Calculated properties

When a (100) slab of gold thallium sulfide AuTlS$_2$ in P4/mbm (14.8 Å thick layer) is calculated with r2SCAN, the E$_{vac}$ − E$_{CBM}$ is 5.0 eV.
When P on the Se site (P$_\text{Se}$) (site 2 of 3) in Re$_2$SSe$_3$ in P$\bar{1}$ (1 in every 18 substituted) is calculated with rVV10, the substitutional energy is 1.0 eV.
We ran PBEsol on Ga on the Al site (Ga$_\text{Al}$) in Ir-Cu-Al compound IrCuAl$_2$ in Fm$\bar{3}$m (1 in every 16 substituted) and found that its substitutional energy is 0.7 eV.
When SnGe$_4$Si in I$\bar{4}$m2 is calculated with HSE06, the calculated smallest valence-to-conduction band gap at the same k-point is 0.647 eV.